{"formula": "sodium zirconium selenide (NaZrSe2)", "sg": "#166", "xc": "r²SCAN+rVV10", "density [g/cm³]": 5.09, "E_hull (compound itself excluded from the hull) [meV per atom]": 15, "cohesive energy E_c [eV atom⁻¹]": 4.67, "Fermi-level density of states [per eV per atom]": 0.41}